Si(100)-2×1 fully covered by Br-Si-Si-Br dimers, recoil ejection of SiBr from the surface, single trajectory, recoil energy 17.36 eV, whole SiBr group kicked along the outward surface normal, 3 Si–Si bonds to the surface, group's Si atom 2.10 Å below the topmost atom, 1.18 nm² cell, 0 K by r²SCAN molecular dynamics → restoring force on the SiBr group at t = 77.09 fs 0.88 eV/Å, restoring force on the SiBr group at t = 90.5 fs 0.45 eV/Å, restoring force on the SiBr group at t = 103.54 fs 0.21 eV/Å